{"compound": "2H-molybdenum disulfide", "system": "B on the Mo site, μi = μi(pure element) for every species", "method": "rev-vdW-DF2 with HSE06 band edges", "remark": "not checked against measurements", "midgap formation energy [eV]": 4.80, "favoured charge state with the Fermi energy at the middle of the band gap [e]": -1}
{"compound": "monoclinic arsenic triselenide", "space_group": "P21/c", "system": "Cl on the Se site, 2-fold As-coordinated 4e site, d_avg = 2.41 Å, each μ fixed at its elemental-phase value", "method": "rev-vdW-DF2 with HSE06 band edges", "remark": "not checked against measurements", "midgap formation energy [eV]": -0.21, "favoured charge state with the Fermi energy at the middle of the band gap [e]": 1}
{"compound": "CuAu-ordered AlGaAs2", "system": "C on the As site, atomically ordered alloy, each species in equilibrium with its pure elemental phase", "method": "rev-vdW-DF2 with HSE06 band edges", "remark": "not checked against measurements", "midgap formation energy [eV]": 1.68, "favoured charge state with the Fermi energy at the middle of the band gap [e]": -1}
{"compound": "orthorhombic HZO", "space_group": "Cmmm", "system": "Br on the O site, 4g site coordinated to 1 Hf and 2 Zr atoms, average bond length 2.10 Å, assuming pure elemental reservoirs", "method": "rev-vdW-DF2 with HSE06 band edges", "remark": "not converged with the cell's size; not checked against measurements", "midgap formation energy [eV]": 4.99, "favoured charge state with the Fermi energy at the middle of the band gap [e]": 1}